r2SCAN+rVV10 predicts that NH2 on the clean bixbyite Y2O3(111) surface (coverage 0.52 per nm², intact) has a net atoms-in-molecules (Bader) charge on the adsorbate of -0.74 e, a vacuum-level change caused by the adsorbate of -0.03 eV and an absolute Hirshfeld spin moment of the adsorbate of 0.03 μ_B. PBEsol ΔSCF on r2SCAN geometries gives the Zn_{Mg} defect in rock-salt magnesium oxide (charge 0, atom: O with 5 Mg at 2.08 to 2.10 Å and 1 Zn at 2.13 Å, 2.1 Å from the defect) (remark: such values missed their lab check) an O 1s binding energy shift with respect to the pristine bulk of -0.03 eV. a mean-field microkinetic model on optB88-vdW//rev-vdW-DF2 (worse than guessing on published processes) predicts that thermal ALD of Ru on Ru(0001) from Ru(acac)3, then O3 (doses: 10 Pa for 2 s then 100 Pa for 10 s, with 5 s purges, acac: acetylacetonate) (remark: this model missed its lab check; the model has no sink for the precursor's carbon, so any that stays limits growth) has an ALD window lower temperature limit, 50–400 °C scan of 200 °C. harmonic transition-state theory on r2SCAN+rVV10//rev-vdW-DF2 predicts that *C2H6 → *C2H5 + *H over Mo(111) (remark: the same calculation in rev-vdW-DF2 missed its lab check on barriers) has a log10 k_fwd (s⁻¹) at 200 °C of 7.4, a log10 k_fwd (s⁻¹) at 300 °C of 8.2, a log10 k_fwd (s⁻¹) at 400 °C of 8.8, a common logarithm of the rate constant of the back reaction in s⁻¹ per site, at 300 °C and unit coverages of 3.3 and a log10 of the reaction probability per incident gas molecule at 300 °C of -2.9.